{"formula": "hydroxylated monoclinic ZrO2(-111), with 4.5 bridging OH per nm²", "case": "reaction O-Zr(NMe2)3* → O-ZrH(NMe2)2* + MeN=CH2 (β-hydride elimination; following O-H* + Zr(NMe2)4 → O-Zr(NMe2)3* + HNMe2; the grafted Zr is bonded to two O of the surface), in-plane supercell area of 1.33 nm²", "xc": "r²SCAN+rVV10", "remark": "charges from the smooth valence density", "Bader charge of the reacting Zr atom at the transition state [e]": 2.41, "Bader charge of the reacting N atom at the transition state [e]": -1.33, "Bader charge of the reacting C atom at the transition state [e]": 0.72, "Bader charge of the reacting H atom at the transition state [e]": -0.55}